First-principles data

According to DFT-HSE06, boron incorporated on the silicon sublattice adjacent to nitrogen on the oxygen site in disilicon dinitride oxide [Cmc21] (lowest formation energy configuration for each q) (remark: the supercell may bias an open shell's anisotropy; not checked against measurements) has a thermodynamic transition level ε(0/-1) relative to the valence band maximum at a hydrostatic volumetric strain of -1.5% of 1.867 eV, a thermodynamic transition level ε(0/-1) relative to the valence band maximum at a hydrostatic volumetric strain of +1.5% of 1.816 eV, a Fermi level above E_V at which the stable charge state changes between 0 and -1, with -2% biaxial strain in the (001) plane of 1.967 eV, a Fermi level above E_V at which the stable charge state changes between 0 and -1, with +2% biaxial strain in the (001) plane of 1.805 eV, an ε(0/-1) − E_VBM under [100] uniaxial stress at -1% strain of 1.873 eV and an ε(0/-1) − E_VBM under [100] uniaxial stress at +1% strain of 1.803 eV.

According to DFT-HSE06, Be on Ga's site next to a vacancy of As in zinc-blende GaAs [F-43m] (in its lowest form at each charge) has a thermodynamic transition level ε(+2/0) relative to the valence band maximum at a hydrostatic volumetric strain of -1.5% of 0.255 eV, a thermodynamic transition level ε(+2/0) relative to the valence band maximum at a hydrostatic volumetric strain of +1.5% of 0.455 eV, a charge transition level ε(+2/0) relative to the VBM at -2% biaxial strain in the (001) plane, most favorable defect orientation of 0.058 eV, a charge transition level ε(+2/0) relative to the VBM at +2% biaxial strain in the (001) plane, most favorable defect orientation of 0.342 eV, an ε(+2/0) − E_VBM for the lowest-energy orientation under [110] uniaxial stress at -1% strain of 0.216 eV and an ε(+2/0) − E_VBM for the lowest-energy orientation under [110] uniaxial stress at +1% strain of 0.345 eV.

According to DFT-HSE06, Sc on Al's site in α-Al2O3 [R-3c] (in its lowest form at each charge) (remark: the supercell may bias an open shell's anisotropy; not checked against measurements) has a thermodynamic transition level ε(+1/0) relative to the valence band maximum at a hydrostatic volumetric strain of -1.5% of 0.135 eV, a thermodynamic transition level ε(+1/0) relative to the valence band maximum at a hydrostatic volumetric strain of +1.5% of 0.215 eV, a Fermi level above E_V at which the stable charge state changes between +1 and 0, with -2% biaxial strain in the (001) plane of 0.049 eV, a Fermi level above E_V at which the stable charge state changes between +1 and 0, with +2% biaxial strain in the (001) plane of 0.130 eV, an ε(+1/0) − E_VBM for the lowest-energy orientation under [100] uniaxial stress at -1% strain of 0.158 eV and an ε(+1/0) − E_VBM for the lowest-energy orientation under [100] uniaxial stress at +1% strain of 0.168 eV.

According to DFT-HSE06, aluminum incorporated on the zirconium sublattice adjacent to germanium incorporated on the zirconium sublattice in monoclinic zirconium(IV) oxide (lowest formation energy configuration for each q) (remark: its two charges lie on unlike sites or axes; not checked against measurements) has a thermodynamic transition level ε(-1/-3) relative to the valence band maximum at a hydrostatic volumetric strain of -1.5% of 4.042 eV, a thermodynamic transition level ε(-1/-3) relative to the valence band maximum at a hydrostatic volumetric strain of +1.5% of 3.825 eV, a Fermi level above E_V at which the stable charge state changes between -1 and -3, with -2% biaxial strain in the (001) plane of 4.339 eV, a Fermi level above E_V at which the stable charge state changes between -1 and -3, with +2% biaxial strain in the (001) plane of 3.631 eV, an ε(-1/-3) − E_VBM under [100] uniaxial stress at -1% strain of 4.018 eV and an ε(-1/-3) − E_VBM under [100] uniaxial stress at +1% strain of 3.829 eV.

At the DFT-HSE06 level, Al on La's site next to Ge on La's site in hexagonal La2O3 [P-3m1] (in its lowest form at each charge) (remark: depends on the cell's size; its two charges lie on unlike sites or axes; not checked against measurements) shows a thermodynamic transition level ε(-1/-3) relative to the valence band maximum at a hydrostatic volumetric strain of -1.5% of 4.574 eV, a thermodynamic transition level ε(-1/-3) relative to the valence band maximum at a hydrostatic volumetric strain of +1.5% of 4.373 eV, a Fermi level above E_V at which the stable charge state changes between -1 and -3, with -2% biaxial strain in the (001) plane of 4.866 eV, a Fermi level above E_V at which the stable charge state changes between -1 and -3, with +2% biaxial strain in the (001) plane of 3.965 eV, an ε(-1/-3) − E_VBM for the lowest-energy orientation under [100] uniaxial stress at -1% strain of 4.451 eV and an ε(-1/-3) − E_VBM for the lowest-energy orientation under [100] uniaxial stress at +1% strain of 4.393 eV.

At the DFT-HSE06 level, B on Si's site next to Mg on Si's site in β-Si3N4 [P63/m] (in its lowest form at each charge) (remark: the pair may not be bound; the supercell may bias an open shell's anisotropy; not checked against measurements) shows a thermodynamic transition level ε(-2/-3) relative to the valence band maximum at a hydrostatic volumetric strain of -1.5% of 2.657 eV, a thermodynamic transition level ε(-2/-3) relative to the valence band maximum at a hydrostatic volumetric strain of +1.5% of 2.613 eV, a Fermi level above E_V at which the stable charge state changes between -2 and -3, with -2% biaxial strain in the (001) plane of 2.614 eV, an ε(-2/-3) − E_VBM for the lowest-energy orientation under [100] uniaxial stress at -1% strain of 2.642 eV and an ε(-2/-3) − E_VBM for the lowest-energy orientation under [100] uniaxial stress at +1% strain of 2.636 eV.

At the DFT-HSE06 level, indium incorporated on the hafnium sublattice adjacent to tantalum incorporated on the hafnium sublattice in monoclinic hafnium(IV) oxide (lowest formation energy configuration for each q) (remark: the supercell may bias an open shell's anisotropy; not checked against measurements) shows a thermodynamic transition level ε(0/-1) relative to the valence band maximum at a hydrostatic volumetric strain of -1.5% of 4.847 eV, a thermodynamic transition level ε(0/-1) relative to the valence band maximum at a hydrostatic volumetric strain of +1.5% of 4.736 eV, a Fermi level above E_V at which the stable charge state changes between 0 and -1, with -2% biaxial strain in the (001) plane of 4.929 eV, a Fermi level above E_V at which the stable charge state changes between 0 and -1, with +2% biaxial strain in the (001) plane of 4.676 eV, an ε(0/-1) − E_VBM under [100] uniaxial stress at -1% strain of 4.836 eV and an ε(0/-1) − E_VBM under [100] uniaxial stress at +1% strain of 4.726 eV.

At the DFT-HSE06 level, a substitutional antimony atom adjacent to an interstitial nitrogen atom in elemental silicon-I (lowest formation energy configuration for each q) shows a thermodynamic transition level ε(+2/+1) relative to the valence band maximum at a hydrostatic volumetric strain of -1.5% of 0.153 eV, a thermodynamic transition level ε(+2/+1) relative to the valence band maximum at a hydrostatic volumetric strain of +1.5% of 0.181 eV, a charge transition level ε(+2/+1) relative to the VBM at -2% biaxial strain in the (001) plane, most favorable defect orientation of 0.037 eV, a charge transition level ε(+2/+1) relative to the VBM at +2% biaxial strain in the (001) plane, most favorable defect orientation of 0.031 eV, an ε(+2/+1) − E_VBM for the lowest-energy orientation under [110] uniaxial stress at -1% strain of 0.097 eV and an ε(+2/+1) − E_VBM for the lowest-energy orientation under [110] uniaxial stress at +1% strain of 0.140 eV.